Simulation summary

Within r²SCAN, Ruddlesden–Popper NaLaTiO<sub>4</sub> (001) (Na termination above O, from the bulk band edges) is found to have an E<sub>vac</sub> − E<sub>CBM</sub> of 2.12 eV.
The (101) facet of AgMg<sub>2</sub>InS<sub>4</sub> (silver magnesium indium sulfide) (I-42m) (a half-occupied layer of Ag termination above S, from the bulk band edges) was studied in HSE06, where its E<sub>vac</sub> − E<sub>CBM</sub> equals 3.89 eV.
Within r²SCAN, the (010) facet of Bi<sub>4</sub>FeS<sub>7</sub> (bismuth iron sulfide) (C2/m) (Bi<sub>4</sub>FeS<sub>7</sub> termination above Bi<sub>4</sub>FeS<sub>7</sub>, from the bulk band edges) is found to have an E<sub>vac</sub> − E<sub>CBM</sub> of 4.15 eV.
beta-BaB<sub>4</sub>O<sub>7</sub> (001) (4 O termination above BaB<sub>4</sub>O<sub>3</sub>, from the bulk band edges) was studied in r²SCAN, where its E<sub>vac</sub> − E<sub>CBM</sub> equals -0.25 eV.
The (10-11) facet of ZrNb<sub>3</sub>O<sub>6</sub> (zirconium niobium oxide) (R-3) (O termination above O and ZrNb, from the bulk band edges) was studied in HSE06, where its E<sub>vac</sub> − E<sub>CBM</sub> equals 2.69 eV.
Within r²SCAN, the (111) surface of ZnAl2O4 spinel (Fd-3m) (ending in half a plane of Al over Zn, from the bulk band edges) is found to have an E<sub>vac</sub> − E<sub>CBM</sub> of 0.03 eV.
CsCO<sub>2</sub>N<sub>6</sub> (010) (P2<sub>1</sub>/c) (O termination above CsN, from the bulk band edges) was studied in r²SCAN, where its E<sub>vac</sub> − E<sub>CBM</sub> equals 2.97 eV.
Within r²SCAN, X2-Er<sub>2</sub>SiO<sub>5</sub> (10-1) (O termination above O and Er, from the bulk band edges) (remark: 4f levels left out) is found to have an E<sub>vac</sub> − E<sub>CBM</sub> of 2.11 eV.
ordered W<sub>0.25</sub>Mo<sub>0.75</sub>SeS (0001) (P3m1) (Se termination above Mo, Se, Se, Mo, Se, S and W, from the bulk band edges) was studied in HSE06, where its E<sub>vac</sub> − E<sub>CBM</sub> equals 4.54 eV.
Within r²SCAN+U, Sr<sub>2</sub>Ni(PO<sub>4</sub>)<sub>2</sub> (010) (P2<sub>1</sub>/c) (Sr termination above O, from the bulk band edges) is found to have an E<sub>vac</sub> − E<sub>CBM</sub> of 1.50 eV.
Within r²SCAN+U+rVV10, the (010) facet of Ta<sub>2</sub>VF<sub>12</sub> (tantalum vanadium fluoride) (P-1) (a half-occupied layer of F termination above Ta, a half-occupied layer of F and V, from the bulk band edges) is found to have an E<sub>vac</sub> − E<sub>CBM</sub> of 4.09 eV.
Within HSE06, CsH<sub>3</sub>P<sub>2</sub>O<sub>6</sub> (010) (P-1) (a half-occupied layer of H<sub>2</sub>O<sub>2</sub> termination above Cs (out of CsH) and O, from the bulk band edges) is found to have an E<sub>vac</sub> − E<sub>CBM</sub> of -0.87 eV.